CoAl2F9 in P-3m1, neutral Al vacancy, 36-atom cell by r2SCAN -> mean outward relaxation of the nearest neighbours around the defect 0.092 Å, greatest distance moved by any host atom 0.130 Å
Ti2FeIr in No. 225 by LDA -> DOS within ~0.2 eV of E_F 0.743 states/eV per atom, mean carrier speed at the Fermi energy 3.411 10⁵ m/s, spin polarization P close to the Fermi level 54.60 %, maximum site-projected spin moment 0.927 μ_B
famatinite-type Cu3AsSe4, Ag dopant on an As site (Ag_As), 1/4 substitution by r2SCAN -> DOS within ~0.4 eV of E_F 0.471 states/eV per atom
Sc5Si3 in No. 193, In dopant on a Sc site (In_Sc) (8-fold site), 1/30 substitution by r2SCAN -> DOS within ~0.4 eV of E_F 0.603 states/eV per atom